First-principles data

rigid-ion Morse (force field) run on Sn3Sr2BaO9 (P4/mmm), under biaxial strain of -0.8% in the (001) plane finished: energy difference ΔE with respect to the unstrained lattice = 1.754 meV per atom, average in-plane stress (tensile positive) = -2.615 GPa
MACE-MPA-0 (machine-learned potential) run on NiCo3Si8 (C2/m), under biaxial strain of +0.5% in the (001) plane finished: energy difference ΔE with respect to the unstrained lattice = 0.487 meV per atom, average in-plane stress (tensile positive) = 1.188 GPa
PBE+D3(BJ) run on Sn3S2Se4 (C2/m), +1% biaxial strain in the (100) plane finished: energy difference ΔE with respect to the unstrained lattice = 0.951 meV per atom, average in-plane stress (tensile positive) = 0.691 GPa
GFN1-xTB (tight binding) run on Al2GaInP4 (Cm), under biaxial strain of -4.5% in the (001) plane finished: energy difference ΔE with respect to the unstrained lattice = 35.57 meV per atom, average in-plane stress (tensile positive) = -5.786 GPa
LDA run on delta-WN (P-6m2), +2.4% [1-100] uniaxial strain (remark: doubtful) finished: energy difference ΔE with respect to the unstrained lattice = 9.850 meV per atom
r²SCAN run on enargite Cu3AsS4, (001) biaxial strain, ε∥ = +1.6%, ε⊥ = 0 finished: energy difference ΔE with respect to the unstrained lattice = 4.794 meV per atom, average in-plane stress (tensile positive) = 2.842 GPa
PET-OMat-S (machine-learned potential) run on Hf4ZrC5 (I4/mmm), -1.5% biaxial strain in the (001) plane finished: energy difference ΔE with respect to the unstrained lattice = 9.969 meV per atom, average in-plane stress (tensile positive) = -8.751 GPa
MACE-MPA-0 (machine-learned potential) run on ordered Sn0.5Si0.5O2 (I41md), under biaxial strain of -2.4% in the (001) plane finished: energy difference ΔE with respect to the unstrained lattice = 12.32 meV per atom, average in-plane stress (tensile positive) = -8.511 GPa
GGA-PBEsol run on Cd2Pb3Se5 (C2/m), (001) biaxial strain, ε∥ = +2%, ε⊥ = 0 finished: energy difference ΔE with respect to the unstrained lattice = 8.114 meV per atom, average in-plane stress (tensile positive) = 2.511 GPa
PET-MAD-S 1.6 (machine-learned potential) run on baddeleyite-type HfO2, (010) biaxial strain, ε∥ = -4.5%, ε⊥ = 0 finished: energy difference ΔE with respect to the unstrained lattice = 57.98 meV per atom, average in-plane stress (tensile positive) = -18.99 GPa
GGA-PBE run on TiHfSrBaO6 (F-43m), under biaxial strain of +3.6% in the (110) plane finished: energy difference ΔE with respect to the unstrained lattice = 26.25 meV per atom, average in-plane stress (tensile positive) = 7.694 GPa
SevenNet-l3i5 (machine-learned potential) run on ordered In0.5Ga0.5N (Cm), -0.5% [010] uniaxial strain finished: energy difference ΔE with respect to the unstrained lattice = 0.193 meV per atom, uniaxial stress σ (positive in tension) = -0.894 GPa
PET-MAD-S 1.6+D3(BJ) (machine-learned potential) run on cubic Na3PS4, +4.5% [111] uniaxial strain, lateral dimensions fixed finished: energy difference ΔE with respect to the unstrained lattice = 3.753 meV per atom, uniaxial stress σ (positive in tension) = 1.232 GPa
EAM (force field) run on NiAl5 (C2/m), +1.5% biaxial strain in the (001) plane finished: energy difference ΔE with respect to the unstrained lattice = 3.189 meV per atom, average in-plane stress (tensile positive) = 2.278 GPa
SevenNet-l3i5 (machine-learned potential) run on RbKNb2O6 (P4/mmm), +1.6% uniaxial strain along [001] finished: energy difference ΔE with respect to the unstrained lattice = 3.560 meV per atom, uniaxial stress σ (positive in tension) = 5.148 GPa
LDA run on La2O3 (P-3m1), under biaxial strain of +2.4% in the (10-10) plane finished: energy difference ΔE with respect to the unstrained lattice = 6.859 meV per atom, average in-plane stress (tensile positive) = 2.982 GPa
PET-OMat-S+D3(BJ) (machine-learned potential) run on Zr2Se3S (Cm), +1% biaxial strain in the (100) plane, other dimensions held finished: energy difference ΔE with respect to the unstrained lattice = 1.975 meV per atom, average in-plane stress (tensile positive) = 1.300 GPa
GGA-PBE run on α-AlH3, under biaxial strain of -0.8% in the (0001) plane finished: energy difference ΔE with respect to the unstrained lattice = 0.163 meV per atom, average in-plane stress (tensile positive) = -0.381 GPa
GGA-PBE run on NbNO (I41md), +1% [110] uniaxial strain finished: energy difference ΔE with respect to the unstrained lattice = 0.720 meV per atom, uniaxial stress σ (positive in tension) = 1.762 GPa
PET-OMat-S (machine-learned potential) run on Cu3In4 (I4/mmm), -1.5% biaxial strain in the (100) plane finished: energy difference ΔE with respect to the unstrained lattice = 1.244 meV per atom, average in-plane stress (tensile positive) = -0.616 GPa
GGA-PBEsol run on VTaO5 (P2/m), under biaxial strain of +2% in the (001) plane finished: energy difference ΔE with respect to the unstrained lattice = 1.732 meV per atom, average in-plane stress (tensile positive) = 1.114 GPa
GGA-PBEsol run on AlGaIn2O6 (P-6m2), +2.4% [0001] uniaxial strain, lateral dimensions fixed finished: energy difference ΔE with respect to the unstrained lattice = 5.334 meV per atom, uniaxial stress σ (positive in tension) = 6.670 GPa
PET-MAD-S 1.6 (machine-learned potential) run on ordered Mg0.5Hg0.5S (R3m), -0.8% [11-20] uniaxial strain finished: energy difference ΔE with respect to the unstrained lattice = 0.236 meV per atom, uniaxial stress σ (positive in tension) = -0.370 GPa
MACE-MPA-0 (machine-learned potential) run on HfWO5 (Pm), +4.5% biaxial strain in the (100) plane, other dimensions held (remark: doubtful) finished: energy difference ΔE with respect to the unstrained lattice = 76.20 meV per atom, average in-plane stress (tensile positive) = 16.85 GPa
PET-OMat-S (machine-learned potential) run on ordered Sn0.1Ge0.7Si0.2 (R3m), under biaxial strain of +2.25% in the (0001) plane finished: energy difference ΔE with respect to the unstrained lattice = 9.809 meV per atom, average in-plane stress (tensile positive) = 2.753 GPa
rigid-ion Morse (force field) run on cubic TiSrO3 (Pm-3m), +1.5% [111] uniaxial strain finished: energy difference ΔE with respect to the unstrained lattice = 2.517 meV per atom, uniaxial stress σ (positive in tension) = 4.441 GPa
PET-MAD-S 1.6+D3(BJ) (machine-learned potential) run on Janus SnSSe (P3m1), -0.75% biaxial strain in the (0001) plane finished: energy difference ΔE with respect to the unstrained lattice = 1.286 meV per atom, average in-plane stress (tensile positive) = -1.139 GPa
PET-OMat-S (machine-learned potential) run on MoNbHf2N4 (P3m1), under biaxial strain of -1.6% in the (0001) plane finished: energy difference ΔE with respect to the unstrained lattice = 7.117 meV per atom, average in-plane stress (tensile positive) = -6.320 GPa
GGA-PBEsol run on SnHfS2Se2, two-dimensional (2D) nanosheet, uniaxial strain εyy = +1%, y in-plane and ⊥ shortest lattice vector finished: energy difference ΔE with respect to the unstrained lattice = 0.688 meV per atom, in-plane uniaxial stress (+ tensile, − compressive) = 0.590 N/m
GFN1-xTB (tight binding) run on In2Ga2AlAs5 (R3m), +1% biaxial strain in the (0001) plane finished: energy difference ΔE with respect to the unstrained lattice = 1.485 meV per atom, average in-plane stress (tensile positive) = 0.955 GPa
PET-OMat-S (machine-learned potential) run on SnGe3Se4 (Cm), +6.75% shear strain between [001] and [010] finished: energy difference ΔE with respect to the unstrained lattice = 14.54 meV per atom, tangential stress = 2.699 GPa
CHGNet 0.3.0 (machine-learned potential) run on Sn3Si4Ge7 (R3m), under biaxial strain of +0.5% in the (0001) plane (remark: doubtful: it relaxed to a cell whose proportions differ from the given one's by over 8%) finished: energy difference ΔE with respect to the unstrained lattice = 0.275 meV per atom, average in-plane stress (tensile positive) = 0.230 GPa